DFT results

GaLiSi₂O₆ clinopyroxene(001) surface in C2/c, no. 15, film thickness 5.0 Å by r2SCAN+D4 => ionization energy 6.55 eV
Ba₃SeTe₂ in P-3m1, no. 164 by PET-MAD-S 1.6 (machine-learned potential) => V/N 41.1 Å^3/atom
SnCu₃ in Pm-3m, no. 221 by PBEsol => DOS within ~0.2 eV of E_F 0.276 states/eV per atom, mean Fermi velocity ⟨v_F⟩ 10.94 10⁵ m/s
CrB-type manganese monoboride(001) surface, film thickness 8.8 Å by HSEsol => calculated E_g 0.00 eV; vs observed: bulk MnB (Pnma): band gap 0 eV (a metal, no gap)
NpYSb₂(110) surface in P4/mmm, no. 123, film thickness 6.1 Å by PBEsol+SOC => surface energy 0.71 J m-2
MgNbPt2 in P4/mmm, neutral H interstitial, 32-atom cell, from the pure elements by vdW-DF3-opt2 (remark: doubtful: it includes the strain energy of another functional's geometry) => formation energy E_f 0.26 eV
NiPdIr₂(11-20) surface in R-3m, no. 166, film thickness 4.0 Å by PBEsol => E_vac − E_F 4.86 eV
GaPd₂BaSb(100) surface in P4/nmm, no. 129, film thickness 4.6 Å by HSE06 => DOS within ~0.2 eV of E_F 0.431 states/eV per atom
GaLaCaS₄ in P2₁/m, no. 11 by r2SCAN => V/N 23.6 Å^3/atom
ZnCuAgGeTe₄ in I-4, no. 82, gallium replacing zinc (GaZn), 1 out of 5 by r2SCAN => ΔE_sub 0.48 eV
WIn₂TlO₃F₃ in R3, no. 146 by r2SCANh => median photon energy hν for optical transitions 6.063 eV
SnFe₂Ba₃O₉ in P-3m1, no. 164 by PBEsol => magnetic moment per atom 0.53 μB/atom
RhScLaSi₂ in I-4m2, no. 119, tin replacing silicon (SnSi), 1 out of 10 by r2SCAN => DOS within ~0.4 eV of E_F 0.406 states/eV per atom
AuCs₅Br₄ in I4/mmm, no. 139 by AM05 => calculated E_g 2.92 eV
ordered CuAl₀.₂₅Ga₀.₇₅Se₀.₅Te₁.₅ in P1, no. 1 by MACE-MPA-0 (machine-learned potential) => V/N 26.9 Å^3/atom
Y2Pd4Ga3Ge in P-4m2, neutral Pd vacancy (site 2 of 3), 30-atom cell by PBEsol => DOS within ~0.4 eV of E_F 0.507 states/eV per atom